We ran r²SCAN on zinc metasilicate(100) surface (space group C2/m) (thickness t = 17.6 Å) (remark: doubtful: it includes the strain energy of another functional's geometry) and found that its surface formation energy is 1.92 J/m². When rock-salt calcium sulphide(110) surface (thickness t = 10.0 Å) is calculated with r²SCAN (remark: doubtful: it includes the strain energy of another functional's geometry), the surface formation energy is 1.07 J/m². When ScInSe<sub>3</sub>(11-20) surface (space group P6<sub>3</sub>/mmc) (thickness t = 6.5 Å) is calculated with PBE (remark: doubtful: it includes the strain energy of another functional's geometry), the surface formation energy is 0.36 J/m². When the (11-20) surface of Na3Cl2Br (space group P-6m2) (6.0 Å film) is calculated with MACE-MPA-0 (machine-learned potential), the surface formation energy is 0.29 J/m².